Calculated properties

## GeSi2 (P-3m1), C at the Ge position (CGe), 1 of 8 replaced
PET-MAD-S 1.6 (machine-learned potential) results
substitutional energy: 1.8 eV

## ZrSeS2, ultrathin sheet
HSE06@PBE results
remark: doubtful
electron affinity (EA): 4.3 eV

## K2Sn2O3 (R-3m)
DFT (LDA) results
E_f: -1.7 eV per atom

## W4Se7S (R3m)
r2SCAN+D3(BJ) results
cell length a: 6.568 Å
c: 19.53 Å
D_calc: 9.011 g/cc
avg. NN distance r_NN: 2.487 Å
mean interlayer distance: 6.511 Å